According to HSE06, the (001) surface of manganese selenite (MnSeO3) (P2_1/c) (O-terminated, with Se beneath, from the bulk band edges) has an ionization energy of 6.55 eV.
At the r2SCAN level, the (110) surface of Ca2ZrO4 (Pbam) (Ca-terminated, with O beneath, from the bulk band edges) shows an ionization energy of 4.51 eV.